First-principles data

cubic TiAgZnAl (F$\bar{4}$3m)
functional: HSE03+SOC
remark: without LO-TO splitting
highest zone-center phonon: 232 cm-1

SiC (P3m1), +3% biaxial strain in the (11-20) plane
functional: HSEsol
lowest optical phonon at the zone centre (negative if imaginary): 166.9 cm⁻¹